Compound; Symmetry; Method; ΔH_f [eV/atom]
HfZrGe2O8; Pm; r2SCAN+D3(BJ); -2.71